When interstitial H in amorphous In-Sn-Zn oxide (In:Sn:Zn = 1:1:1) is calculated with HSE06 (relaxed in HSE06) (remark: a learned potential made the glass; not checked against measurements; the RPA puts such levels lower in energy), the inter-sample SD of the (+1/-1) defect transition level from each charge state's minimum-energy site (non-hydride configurations excluded at q = -1) is 0.13 eV.
We ran r²SCAN on H interstitial in 3:1:2 (In:Si:Zn) amorphous In-Si-Zn oxide (remark: a learned potential made the glass; not checked against measurements; the RPA puts such levels lower in energy) and found that its inter-sample SD of the (+1/-1) defect transition level from each charge state's minimum-energy site (non-hydride configurations excluded at q = -1) is 0.14 eV.
When interstitial H in amorphous In-Ge oxide (In:Ge = 5:1) is calculated with DD-PBE0 (remark: a learned potential made the glass; not checked against measurements), the inter-sample SD of the (+1/-1) defect transition level from each charge state's minimum-energy site (non-hydride configurations excluded at q = -1) is 0.16 eV.
We ran HSE06 on H interstitial in amorphous In-Mg-O (In:Mg = 5:1) (remark: a learned potential made the glass; not checked against measurements; the RPA puts such levels lower in energy; some of its traps are shallow in r2SCAN, and may ionise in a larger cell) and found that its σ[ε(+1/-1)] over samples, each charge at its lowest-energy site is 0.13 eV.